With LDA, we obtain for a neutral oxygen vacancy (site 6 of 6) in MoO6W [Pm] (relative to the pure elements, supercell of 32 atoms) (remark: doubtful: it includes the strain energy of another functional's geometry) a formation enthalpy of 3.8 eV.
With RPBE, we obtain for a neutral arsenic-on-phosphorus antisite (site 2 of 2) in AsGa2P [P2] (supercell of 32 atoms) a calculated max. energy gap near EF of 1.481 eV and a calculated gap between the highest occupied and lowest unoccupied levels of 1.481 eV. As measured, undoped GaP0.5As0.5 (alloy, F-43m) has a band gap of 2.05 eV.
Calculations on the AsKMg(11-20) surface [P63mc] (thickness t = 6.7 Å) with revPBE+D3 yield a valence band maximum below the vacuum level of 3.4 eV.
Calculations on a neutral hafnium vacancy in L12 HfIr3 (supercell of 32 atoms) with PBE yield a mean outward displacement of first-shell atoms from the defect site of -0.080 Å and a maximum displacement of a host atom from its unrelaxed position of 0.080 Å.
With optB88-vdW, we obtain for the (010) surface of Mn2Fe3 [Fmmm] (5.9 Å film) (remark: doubtful) a work function φ of 4.8 eV.
With optB88-vdW, we obtain for the AuPdSn8(010) surface [C222] (thickness t = 17.3 Å) (remark: doubtful) a mean density of states in a window of roughly ±0.2 eV centred on EF of 0.457 states/eV per atom.
With r²SCAN+SOC, we obtain for a neutral Se vacancy (site 1 of 3) in Sn4Ge2Se3Te3 [Pm] (24-atom cell, from the pure elements) (remark: doubtful: it includes the strain energy of another functional's geometry) a formation enthalpy of 2.3 eV.
With PBE, we obtain for the CCaO(100) surface [I4mm] (thickness t = 3.6 Å) (remark: doubtful: it includes the strain energy of another functional's geometry) a surface energy of 0.5 J/m^2.
With PBEsol, we obtain for the CoMo2S4(100) surface [C2/m] (thickness t = 11.0 Å) a mean density of states in a window of roughly ±0.2 eV centred on EF of 0.581 states/eV per atom.
Calculations on the B2 CoTi(110) surface (thickness t = 8.4 Å) with PBE (remark: doubtful) yield a mean density of states in a window of roughly ±0.2 eV centred on EF of 0.805 states/eV per atom and a highest spin magnetic moment among all atomic sites of 0.696 μ_B.
Calculations on CN2Ta3 [Amm2] with PBE (remark: doubtful: it includes the strain energy of another functional's geometry) yield a ΔHf of -1.0 eV atom⁻¹.
With PBE, we obtain for a neutral hafnium vacancy in HfZrO4 (HZO) [P-4m2] (supercell of 24 atoms) a mean outward displacement of first-shell atoms from the defect site of 0.112 Å and a maximum displacement of a host atom from its unrelaxed position of 0.205 Å.
Calculations on the β-mercuric sulfide(110) surface [F-43m] (thickness t = 6.2 Å) with PBEsol yield an E_vac − E_CBM of 4.7 eV.
Calculations on a neutral Si vacancy in α-cristobalite SiO2 [P41212] (24-atom cell) with HSE06@PBE yield a calculated max. energy gap near EF of 3.944 eV, a calculated gap between the highest occupied and lowest unoccupied levels of 1.752 eV, a net spin magnetic moment per cell of 4 μ_B and a highest spin magnetic moment among all atomic sites of 0.559 μ_B. Experimentally, undoped SiO2 (amorphous, fused silica) has a band gap of 9.0 eV (298 K).
Calculations on In2N4ScY [C2/m] with PBE yield a Debye temperature derived from elastic moduli of 507.8 K.
Calculations on a thin film exposing the (10-10) face of AlAs (aluminum arsenide) (roughly 14 Å in thickness, outermost As sites occupied by Sb) with HSE06 yield a valence band maximum below the vacuum level of 4.8 eV.
Calculations on the Pt2Sn3(0001) surface [P63/mmc] (thickness t = 19.5 Å) with LDA (remark: doubtful: it includes the strain energy of another functional's geometry) yield a surface energy of 1.0 J/m^2.
Calculations on AlAsInSb [R3m] with LDA (remark: doubtful) yield a mean density of states in a window of roughly ±0.2 eV centred on EF of 0.041 states/eV per atom.
Calculations on a neutral aluminum-on-antimony antisite in AlSb (aluminum antimonide) [P3m1] ((0001)-oriented, in-plane biaxial strain of +0.8%, supercell size 36 atoms) with PBEsol yield a mean outward displacement of first-shell atoms from the defect site of -0.078 Å and a maximum displacement of a host atom from its unrelaxed position of 0.096 Å.
With PBEsol, we obtain for a neutral boron vacancy (site 6 of 6) in B2NP [Cm] (supercell of 24 atoms) a maximum displacement of a host atom from its unrelaxed position of 0.490 Å.
With PBE, we obtain for a neutral titanium-on-tungsten antisite in Al12NbTiW2 [I4/mmm] (supercell of 32 atoms) a mean density of states in a window of roughly ±0.4 eV centred on EF of 0.288 states/eV per atom.
With LDA, we obtain for tantalum-site zirconium in Li2NbO6Ta [R3] (1 of 4 replaced) a net spin magnetic moment per cell of 0.999 μ_B and a highest spin magnetic moment among all atomic sites of 0.094 μ_B.
With PBE, we obtain for the MoNTi(110) surface [I41md] (thickness t = 7.4 Å) (remark: doubtful: it includes the strain energy of another functional's geometry) a surface energy of 2.7 J/m^2.
Calculations on sulfur-site selenium in niningerite (magnesium sulphide) (1 of 16 replaced) with HSE06@PBE yield a calculated max. energy gap near EF of 3.728 eV and a calculated gap between the highest occupied and lowest unoccupied levels of 3.728 eV.